DFT results

## niobium disilicide (P6222, #180), C40 phase, under uniaxial tensile stress along [2-1-10]
r2SCAN meta-GGA results
lowest phonon frequency at 15% tensile strain (small-supercell wavevectors, translational modes excluded, negative if imaginary): 1.75 THz

## ZrO2 (P21/c), baddeleyite structure, axes a < b < c, β = 99°, in tension along [001], other stresses relaxed
r2SCAN meta-GGA results
lowest phonon frequency at 7.5% tensile strain (small-supercell wavevectors, translational modes excluded, negative if imaginary): 2.95 THz

## boron nitride (P63/mmc, #194), layered hexagonal, shear on the (0001) plane toward [2-1-10], all other stress components held at zero
r2SCAN+rVV10 results
lowest phonon frequency at 8.8% shear strain (small-supercell wavevectors, translational modes excluded, negative if imaginary): 1.19 THz